Task: estimate the detailed balance with unit sticking on r2SCAN+rVV10//rev-vdW-DF2 result for BH2F adsorbed on Mo(110) (remark: the same calculation in rev-vdW-DF2 missed its lab check on binding energies).
Answer: lg(k_des/s⁻¹) at T = 200 °C -7.2, lg(k_des/s⁻¹) at T = 300 °C -3.1 and lg(k_des/s⁻¹) at T = 400 °C -0.1